First-principles data

Within DFT (r2SCAN), SrHfO3 [Cmcm, no. 63] ((001) biaxial strain, ε = +3%) (remark: without LO-TO splitting) is found to have an ω_max(Γ) of 737 cm⁻¹. Rn [P63/mmc, no. 194] (at a pressure of 3 GPa) was studied in r2SCAN+D3(BJ) (remark: without LO-TO splitting), where its ω_max(Γ) equals 69 cm⁻¹.